Computed values

orthorhombic platinum diantimonide (space group Pnnm) by HSE06 → near-Fermi-level density of states (DOS, window half-width ≈ 0.2 eV) 0.149 states/eV per atom
monoclinic Br2 Cl1 F6 K3 (space group C2/m) by PBEsol → V/N 23 Å^3/atom
hexagonal molybdenum phosphide (space group P-6m2), +0.75% shear strain between [11-20] and [1-100] by PBEsol → near-Fermi-level density of states (DOS, window half-width ≈ 0.2 eV) 0.388 states/eV per atom, average Fermi velocity 6.249 10⁵ m/s, intraband plasma frequency ωp (isotropic average) 5.550 eV, ⟨ρλ⟩ (orientational average) 11.00 10⁻¹⁶ Ω m², E(ε) − E(0) 0.292 meV/atom, shear stress 0.871 GPa
monoclinic Mg4 N6 Nb1 Ta1 (space group C2) by r²SCAN+D3(BJ)-ATM+SOC → V/N 10 Å^3/atom
tetragonal Ni1 W2 (space group I4/mcm) by EAM (force field) → K0 294 GPa
KSiH3 (space group P21/m) by LDA → E_f -0.2 eV/atom
rhombohedral Se6 Ti2 Zr1 (space group R-3), +1.5% biaxial strain in the (0001) plane by GFN1-xTB (tight binding) (remark: doubtful: it relaxed to a cell whose proportions differ from the given one's by over 8%) → lowest optical-branch frequency at the BZ center (negative for an imaginary mode) 76.37 cm-1
WRuIrRh (space group Pmmm) by SevenNet-0 (machine-learned potential) → lowest optical-branch frequency at the BZ center (negative for an imaginary mode) 43.23 cm-1
magnetite (ferroferric oxide), at 10 GPa by r²SCAN+rVV10 (remark: doubtful: the run may have ended in a false, metastable or unconverged electronic or spin state) → largest local magnetic moment (spin contribution) 3.941 Bohr magnetons; vs experiment: Fe3O4 (Fd-3m) at ambient pressure: ordered moment = 4 μB (powder, for Fe, 298 K, A (tetrahedral) site, room temperature uncertain)
KIrTe2 (space group P-3m1) by PBEsol (remark: doubtful: two programs disagree under PBEsol) → hole eff. mass (directional harmonic avg.) 1.338 m_0
hexagonal Mn1 Pb1 Y1 (space group P63/mmc) by HSE06 (remark: without LO-TO splitting) → top zone-centre optical mode 183 cm-1
MgSnO3 (space group P21/m), +3% biaxial strain in the (001) plane, other dimensions held by r²SCAN+D3(BJ) → E(ε) − E(0) 15.90 meV/atom, average in-plane stress (tensile positive) 5.889 GPa
anatase TiO2 (space group I41/amd) by PET-OMat-S+D3(BJ) (machine-learned potential) → lowest optical-branch frequency at the BZ center (negative for an imaginary mode) 115.6 cm-1
orthorhombic As1 Ir1 Te1 (space group Pmn21) by HSE06 → E_f -0.6 eV/atom
tetragonal Al6 Co4 Nb1 Ta1 (space group I4/mmm), +0.5% biaxial strain in the (100) plane by r2SCAN → unit cell dimension c 19.52 Å, mass density 7.108 g/cm3, nearest-neighbor distance averaged over all atoms 2.509 Å, shortest bond length from Co to its first coordination sphere 2.440 Å, longest Co bond length in the first coordination shell 2.470 Å, out-of-plane strain ε⊥ for the (100) orientation -0.380 %
hexagonal C1 Hf1 Se1 Zr1 (space group P-6m2) by r2SCAN → room-temperature resistivity 18 μΩ-cm
Rb4SeTe (space group P4/mmm) by mBJ → average electron effective mass 0.43 m_0
cubic N1 Ta1 Ti3 (space group Pm-3m) by SG4 → V/N 14 Å^3/atom
monoclinic Ca2 Lu1 O6 W1 (space group C2/m), on the lattice of Sr2LuWO6 by HISS → near-Fermi-level density of states (DOS, window half-width ≈ 0.2 eV) 0.277 states/eV per atom
orthorhombic Nb4 Ni1 (space group Fmmm), at 12 GPa by r2SCAN → near-Fermi-level density of states (DOS, window half-width ≈ 0.2 eV) 0.890 states/eV per atom
RbCsY2Se4 (space group P-6m2) by LDA → average electron effective mass 0.76 m_0
trigonal O1 Zr2 (space group P-3m1) by r2SCAN → V/N 16 Å^3/atom
rhombohedral Ba2 Ir2 Zn1 (space group R-3m) by HSEsol → V/N 33 Å^3/atom
Ag2Bi2O2SSe (space group P4mm) by vdW-DF2 (remark: doubtful) → hole eff. mass (directional harmonic avg.) 0.675 m_0